Simulation summary

Task: estimate the DFT-HSE06 result for the (10-10) surface of CoSn (P63/mmc) (10.0 Å film).
Answer: work function 4.17 eV

Q: What does r2SCAN+rVV10 give for a (100)-oriented surface of AlCo3Ti2 (Cmmm) (6.2 Å film) (remark: doubtful)?
A: The work function is 4.59 eV.

Task: estimate the MS1 result for a (001)-cut slab of NiIr2Ge4 (about 11 Å thick (on the ordered crystal's own axes)).
Answer: work function 4.73 eV

Task: estimate the DFT (LDA) result for a sheet of GaSnTe (R-3m) (2 layers) (remark: doubtful).
Answer: work function 4.43 eV

Q: What does HSEsol give for a (010)-oriented surface of PtSbSe (Pmn2_1) (5.2 Å film) (remark: doubtful)?
A: The work function is 4.20 eV.

Task: estimate the DFT (LDA) result for a (11-20)-oriented surface of BiAuSr (P6_3mc) (12.1 Å film).
Answer: work function 3.44 eV

Q: What does DFT-PBEsol give for a (110)-oriented surface of FeMnTi2 (P4/mmm) (8.3 Å film)?
A: The work function is 4.64 eV.

Task: estimate the DFT-PBEsol result for a (11-20)-oriented surface of AgScGe (P-6m2) (10.8 Å film).
Answer: work function 4.36 eV

Task: estimate the DFT-r2SCAN result for a (110)-oriented surface of SnAu (P4/mmm) (9.7 Å film).
Answer: work function 4.38 eV

Task: estimate the DFT-r2SCAN result for a (110)-oriented surface of Ni2Pt5Co2Fe (P4/mmm) (3.8 Å film).
Answer: work function 5.18 eV

Task: estimate the r2SCAN+SOC result for the (100) surface of WPt5 (Cmmm) (7.8 Å film).
Answer: work function 5.37 eV

Task: estimate the DFT-PBEsol result for a (001)-oriented surface of NbTaC2 (I4_1/amd) (8.9 Å film).
Answer: work function 3.67 eV